Formula	Space group	System	Method	Result
ZnIr2Ba2	R-3m	-	GGA-PBEsol	V/N 33 Å³ per atom
MgZnGe2As4	Pc	-	PBEsol+D3(BJ)	V/N 23 Å³ per atom
V2TaZrGe2	P4mm	-	GGA-PBEsol	(ρλ)_ab 13.89 10⁻¹⁶ Ω m²; ρ_0λ along c 23.29 10⁻¹⁶ Ω m²; Poisson's ratio (Hill) 0.339
Sc3GaPb	Pm-3m	-	DFT-LDA	polycrystalline longitudinal elastic wave velocity v_l 4.524 km/s; polycrystalline shear wave velocity 2.627 km/s; elastic Debye temperature θ_D 300.8 K
ScCa2C3	Immm	with the lattice vectors of Ca2ScO3	r2SCAN meta-GGA	density of states within about 0.2 eV of the Fermi energy 1.028 states/eV per atom; Drude plasma energy ħω_p averaged over directions 4.943 eV; direction-averaged ρλ 7.381 10⁻¹⁶ Ω m²
Ga3NAs2	P3m1	under 1.5 GPa	HSE06 hybrid DFT	density of states within about 0.2 eV of the Fermi energy 0.064 states/eV per atom
NaGeO6I	P312	ε_biax = -3% in the (0001) plane	AM05	V/N 12 Å³ per atom
NiRhTi6	Pm-3	-	HSE06 hybrid DFT	density of states within about 0.2 eV of the Fermi energy 0.859 states/eV per atom